Calculated properties

crystal, symmetry, system, method, remark, result
AsCuGa2Se2, "I-4m2, no. 119", vanadium-for-copper substitution, r2SCAN with HSE06 band edges, further charges may be stable, "0–0 transition energy for electron capture starting from charge state +2 0.70 eV; lattice reorganization energy λ (e⁻ capture, initial q = +2) 0.24 eV; average vibrational quantum for electron capture by a centre of charge +2 19 meV; Huang–Rhys factor S (lower bound, electron capture, q = +2) 12.7; classical electron capture barrier ΔEb (initial charge +2) 0.21 eV; PL peak position for radiative electron capture by the +2 charge state 0.45 eV"
Au2O11Se4, "C2/c, no. 15", "nitrogen-for-oxygen substitution, site 8f at 0.1 0.01 0.5", DFT-HSE06, further charges may be stable, (3+/2+) CTL above the VBM 0.53 eV; (3+/2+) CTL below the CBM 2.45 eV; (2+/0) CTL above the VBM 0.85 eV; (2+/0) CTL below the CBM 2.13 eV; (0/-) CTL above the VBM 2.35 eV; (0/-) CTL below the CBM 0.63 eV
YMg0.733Au0.267, "Pm-3m, no. 221", randomly mixed alloy, DFT-r2SCAN, -, mean separation between nearest-neighbor yttrium and magnesium atoms 3.29 angstrom; mean separation between nearest-neighbor yttrium and gold atoms 3.16 angstrom
C16H10CdN6S2, "P-1, no. 2", -, r2SCAN+rVV10, -, overall nucleus-to-nucleus thickness of the 2D sheet 6.84 angstrom; center-to-center distance between adjacent layers in the bulk 5.66 angstrom; minimum interlayer atom–atom distance 2.23 angstrom